Within r2SCAN+rVV10 on rev-vdW-DF2 geometries, an ordered monolayer of the thiol C12H10S (R-SH → RS* + ½ H2, R = biphenyl-4-yl) on bare Cu(100) surface (surface density 3.94 molecules per nm², 2 in each cell) (remark: not checked against measurements) is found to have a WF of the uncoated surface of 4.67 eV.